Simulation summary

When a neutral Rh-on-Ga antisite (site 3 of 3) in Ca2Rh3NiGa4 (P-4m2) (30-atom cell) is calculated with DFT (PBEsol), the density of states N(E) averaged over approximately E_F ± 0.4 eV is 0.495 states/eV per atom. When In₃Au₃Ba (Pmmn) is calculated with DFT (r2SCAN), the density of states N(E) averaged over approximately E_F ± 0.4 eV is 0.374 states/eV per atom. When Sn₃VS₈ (R3̄m) is calculated with DFT (LDA), the density of states N(E) averaged over approximately E_F ± 0.4 eV is 0.455 states/eV per atom, the spin polarization P close to the Fermi level is 52.83 % and the largest on-site spin moment is 1.105 μ_B. When Ta at the Rh position in B2 InRh (doped with 12.5% tantalum) is calculated with DFT (PBEsol), the density of states N(E) averaged over approximately E_F ± 0.4 eV is 0.636 states/eV per atom.